## YInAl2O6 (space group Imm2)
SevenNet-l3i5+D3(BJ) (machine-learned potential) results
Hill-averaged shear modulus G_H: 97.24 GPa
aggregate Young's modulus Y (VRH): 249.3 GPa
highest Γ-point phonon frequency of the simulation cell: 742.1 cm^-1
ΔH_mix relative to YAlO₃ (Imma) and InAlO₃ (Imma): 8.505 meV atom⁻¹
Poisson's ratio (Voigt–Reuss–Hill average): 0.282
longitudinal sound velocity v_l (polycrystalline): 7.446 km s⁻¹

## Cd₂HgSeTe₂ (space group Imm2, #44), (010) surface, thickness t = 9.2 Å
r2SCAN results
E_vac − E_CBM: 4.2 eV

## Zr₆CN₅ (space group P3̄m1, #164), neutral missing Zr atom (site 3 of 3), 36-atom host supercell
PBEsol results
electronic density of states near the Fermi level (within about 0.4 eV): 0.271 states/eV per atom

## VWCo₂Si₂ (space group Pmc2₁, #26), (010) surface, thickness t = 20.4 Å
r2SCAN results
electronic density of states near the Fermi level (within about 0.2 eV): 0.783 states/eV per atom

## TaNbCo6 (space group P4/mmm)
LDA results
remark: doubtful: the average over energy may be far from the value at the Fermi level itself, and can even change the other way
electronic density of states near the Fermi level (within about 0.4 eV): 1.153 states/eV per atom

## ordered Ga₀.₈Al₀.₂As (space group I4̄, #82)
PBEsol results
unit-cell parameter a: 8.996 Å
c lattice constant: 5.689 Å
crystallographic density D_x: 4.909 g/cm³
mean nearest-neighbour (NN) spacing: 2.462 Å
shortest interatomic contact: 2.459 Å

## GaPO₄ (space group I4̄, #82), (100) surface, thickness t = 4.9 Å
WC results
remark: doubtful: it includes the strain energy of another functional's geometry
surface energy per unit area: 0.9 J m-2

## IrNi₂Au (space group Pmmm, #47), (110) surface, thickness t = 4.3 Å
LDA results
magnetization M: 0.4 Bohr magnetons per atom

## In₂GaPAs₂ (space group P3m1, #156), (112̄0) surface, thickness t = 6.2 Å
PBEsol results
mean nearest-neighbour (NN) spacing: 2.491 Å
separation of the film's two opposite outermost atomic planes: 4.838 Å
shortest interatomic contact: 2.425 Å

## SnReS₄ (space group P6̄m2, #187), S-site Se (next to 3 Re), substituted fraction x = 1/16
PBE+D3(BJ) results
unit-cell parameter a: 3.423 Å
c lattice constant: 11.69 Å
average distance from the impurity site to the 3 nearest atoms: 2.578 Å
relative change in volume per atom: 0.783 %

## In6SbAs4P (space group Cm)
GFN1-xTB (tight binding) results
average volume per atom: 29 Å³ per atom

## ilmenite-type LiNbO₃, neutral missing Li atom, 40-atom supercell, referenced to the pure elements
MACE-MPA-0 (machine-learned potential) results
ΔE_f: 3.7 eV